AgAlTe$_{4}$Ti (space group I$\bar{4}$), on the lattice of AgAlSnTe4 by PBEsol+DMFT → largest paramagnetic-state d-shell local moment at long times 0.000 μB, max. d-shell μ$_{inst}$ 1.541 μB
CuAl2-type dimolybdenum boride by PBEsol+DMFT → largest paramagnetic-state d-shell local moment at long times 0.095 μB, max. d-shell μ$_{inst}$ 1.735 μB, effective mass enhancement 1.097
CoFe$_{14}$Ga (space group Cmmm) by PBEsol+DMFT → largest paramagnetic-state d-shell local moment at long times 1.875 μB, max. d-shell μ$_{inst}$ 2.378 μB
GeMn$_{2}$Rh$_{3}$ (space group P6$_{3}$/mmc) by PBEsol+DMFT (remark: not the ground state) → largest paramagnetic-state d-shell local moment at long times 4.046 μB, max. d-shell μ$_{inst}$ 4.133 μB
Au$_{4}$Cr$_{3}$Pt (space group P2/m), -1.2% uniaxial strain along [100] by PBEsol+DMFT → largest paramagnetic-state d-shell local moment at long times 4.327 μB, max. d-shell μ$_{inst}$ 4.412 μB
Mg3NbAu4 (space group P4/mmm), +1% biaxial strain in the (001) plane by PBEsol+DMFT → largest paramagnetic-state d-shell local moment at long times 0.225 μB, max. d-shell μ$_{inst}$ 1.813 μB, effective mass enhancement 1.096
cubic lanthanum titanium trioxide by PBEsol+DMFT → largest paramagnetic-state d-shell local moment at long times 0.207 μB, max. d-shell μ$_{inst}$ 1.318 μB, effective mass enhancement 1.344
CoSmY (space group Immm), +1% biaxial strain in the (100) plane by PBEsol+DMFT → largest paramagnetic-state d-shell local moment at long times 0.172 μB, max. d-shell μ$_{inst}$ 1.424 μB, effective mass enhancement 1.158
InMn$_{2}$Ti (space group P4/mmm), on the lattice of TiMn2Al by PBEsol+DMFT → largest paramagnetic-state d-shell local moment at long times 1.267 μB, max. d-shell μ$_{inst}$ 2.256 μB, effective mass enhancement 2.686
D03 triiron aluminide, -2% biaxial strain in the (111) plane by PBEsol+DMFT → largest paramagnetic-state d-shell local moment at long times 2.158 μB, max. d-shell μ$_{inst}$ 2.502 μB
cubic trivanadium silicide by PBEsol+DMFT → largest paramagnetic-state d-shell local moment at long times 0.299 μB, max. d-shell μ$_{inst}$ 1.873 μB, effective mass enhancement 1.304
FeRe$_{7}$ (space group Fm$\bar{3}$m) by PBEsol+DMFT → largest paramagnetic-state d-shell local moment at long times 0.637 μB, max. d-shell μ$_{inst}$ 1.908 μB, effective mass enhancement 1.231
TaMnNiRh (space group I-4m2) by PBEsol+DMFT → largest paramagnetic-state d-shell local moment at long times 2.559 μB, max. d-shell μ$_{inst}$ 2.987 μB
CoAl6Ge2 (space group P-6), -4.5% uniaxial strain along [11-20] by PBEsol+DMFT → largest paramagnetic-state d-shell local moment at long times 0.072 μB, max. d-shell μ$_{inst}$ 1.299 μB, effective mass enhancement 1.066
CdCoOS (space group P4/nmm) by PBEsol+DMFT → largest paramagnetic-state d-shell local moment at long times 2.739 μB, max. d-shell μ$_{inst}$ 2.786 μB
CdCsFeH$_{6}$Rb (space group P3m1), on the lattice of CsRbMgFeH6 by PBEsol+DMFT → largest paramagnetic-state d-shell local moment at long times 0.032 μB, max. d-shell μ$_{inst}$ 1.319 μB
P$_{4}$V$_{3}$W (space group Pm) by PBEsol+DMFT → largest paramagnetic-state d-shell local moment at long times 0.219 μB, max. d-shell μ$_{inst}$ 1.869 μB, effective mass enhancement 1.253
ReV (space group P2$_{1}$/m) by PBEsol+DMFT → largest paramagnetic-state d-shell local moment at long times 0.114 μB, max. d-shell μ$_{inst}$ 1.804 μB, effective mass enhancement 1.138
Co$_{2}$Ga$_{2}$HfIr$_{2}$Ti (space group P$\bar{4}$m2), on the lattice of HfMnIr2Co2Ga2 by PBEsol+DMFT → largest paramagnetic-state d-shell local moment at long times 0.639 μB, max. d-shell μ$_{inst}$ 1.534 μB, effective mass enhancement 1.993
Cu$_{5}$Fe$_{3}$ (space group P2/m) by PBEsol+DMFT → largest paramagnetic-state d-shell local moment at long times 2.290 μB, max. d-shell μ$_{inst}$ 2.564 μB
P$_{5}$Ti$_{4}$ (space group I4/m) by PBEsol+DMFT → largest paramagnetic-state d-shell local moment at long times 0.048 μB, max. d-shell μ$_{inst}$ 1.561 μB, effective mass enhancement 1.108
VMn4Mo5 (space group P4/mmm) by PBEsol+DMFT → largest paramagnetic-state d-shell local moment at long times 0.987 μB, max. d-shell μ$_{inst}$ 2.140 μB, effective mass enhancement 1.750
ordered Mo$_{0.375}$W$_{0.625}$ (space group Im$\bar{3}$m) by PBEsol+DMFT → largest paramagnetic-state d-shell local moment at long times 0.066 μB, max. d-shell μ$_{inst}$ 1.713 μB, effective mass enhancement 1.044
Co$_{3}$Ni$_{2}$ (space group P$\bar{3}$m1) by PBEsol+DMFT → largest paramagnetic-state d-shell local moment at long times 0.749 μB, max. d-shell μ$_{inst}$ 1.607 μB, effective mass enhancement 2.084
FeCo3B4 (space group Pm), -2.25% uniaxial strain along [010] by PBEsol+DMFT → largest paramagnetic-state d-shell local moment at long times 0.580 μB, max. d-shell μ$_{inst}$ 1.775 μB, effective mass enhancement 1.632
Ge$_{5}$NbSiTi$_{2}$ (space group C2), at 8 GPa by PBEsol+DMFT → largest paramagnetic-state d-shell local moment at long times 0.094 μB, max. d-shell μ$_{inst}$ 1.719 μB, effective mass enhancement 1.091
IrMn (space group P4/mmm), +1.5% biaxial strain in the (001) plane, other dimensions held by PBEsol+DMFT → largest paramagnetic-state d-shell local moment at long times 2.415 μB, max. d-shell μ$_{inst}$ 2.955 μB
Al$_{6}$NbRu$_{2}$ (space group Fmmm) by PBEsol+DMFT → largest paramagnetic-state d-shell local moment at long times 0.682 μB, max. d-shell μ$_{inst}$ 1.854 μB, effective mass enhancement 1.360
Nb4TiC3 (space group P63/mmc), at 4 GPa by PBEsol+DMFT → largest paramagnetic-state d-shell local moment at long times 0.347 μB, max. d-shell μ$_{inst}$ 1.693 μB, effective mass enhancement 1.174
Al$_{2}$CoIr (space group I4/mmm), on the lattice of CoNiAl2 by PBEsol+DMFT → largest paramagnetic-state d-shell local moment at long times 0.185 μB, max. d-shell μ$_{inst}$ 1.315 μB, effective mass enhancement 1.325
zinc-blende manganese monotelluride, -0.75% biaxial strain in the (111) plane by PBEsol+DMFT → largest paramagnetic-state d-shell local moment at long times 4.237 μB, max. d-shell μ$_{inst}$ 4.296 μB
Co$_{3}$NbSi$_{2}$ (space group P4/mmm) by PBEsol+DMFT → largest paramagnetic-state d-shell local moment at long times 0.222 μB, max. d-shell μ$_{inst}$ 1.721 μB, effective mass enhancement 1.433